MgO [Fm-3m], Ga on Mg's site next to interstitial H, charge +1, spin 1/2, about C4v symmetry, nucleus: Ga with 1 H at 1.70 Å and 5 O at 1.85 to 2.12 Å, part of the defect, 1.7 Å from the atom with the most spin | PBEsol on HSE06 geometries (remark: this charge is never the stable one) | C_Q(⁶⁹Ga): -42.8 MHz | N↑ − N↓ in the atom's Voronoi cell: 0.193 electrons
wurtzite GaN [P63mc], Ca on Ga's site next to interstitial Li, charge +1, spin 1/2, about Cs symmetry, nucleus: Ga with 4 N at 1.93 to 1.95 Å, 3.27 Å from the atom with the most spin | r2SCAN on HSE06 geometries | C_Q(⁶⁹Ga): -4.01 MHz | N↑ − N↓ in the atom's Voronoi cell: -0.003 electrons
beta-Ga2O3, aluminum-lithium pair (Al_Ga–Li_Ga), charge +1, spin 3/2, on the Ga site with 4 O at a mean 1.84 Å and the Ga site with 6 O at a mean 2.00 Å, about C1 symmetry, nucleus: Ga with 4 O at 1.82 to 1.89 Å, 3.64 Å from the atom with the most spin | DFT-HSE06 (remark: the ground state is unsure; the sign means little, as η is near 1) | C_Q(⁶⁹Ga): 23.8 MHz | η: 0.99
monoclinic ZrO2 [P2_1/c], carbon-gallium pair (C_O–Ga_Zr), charge +2, spin 1/2, on the O site with 3 Zr at a mean 2.09 Å, about C1 symmetry, nucleus: Ga with 1 C at 1.90 Å and 4 O at 1.93 to 2.04 Å, part of the defect, 1.9 Å from the atom with the most spin | PBEsol on HSE06 geometries | C_Q(⁶⁹Ga): -26.3 MHz | N↑ − N↓ in the atom's Voronoi cell: 0.033 electrons
InGaZnO4 [P2/m], Li on Zn's site next to W on In's site, Ga and Zn ordered in rows, charge +1, spin 1/2, on the In site with 6 O at a mean 2.19 Å, about C1 symmetry, nucleus: Ga with 5 O at 1.84 to 2.11 Å, 3.6 Å from the atom with the most spin | DD-PBE0 on HSE06 geometries (remark: sensitive to the k-mesh) | C_Q(⁶⁹Ga): 25.1 MHz | N↑ − N↓ in the atom's Voronoi cell: 0.003 electrons
α-Al2O3 [R-3c], Ga on Al's site next to Zn on Al's site, charge +1, spin 1, about C1 symmetry, nucleus: Ga with 6 O at 1.88 to 2.08 Å, part of the defect, 4.92 Å from the atom with the most spin | PBEsol on HSE06 geometries (remark: HSE06, which gave the structure, may spread the hole too far) | C_Q(⁶⁹Ga): 12.8 MHz | N↑ − N↓ in the atom's Voronoi cell: 0.000 electrons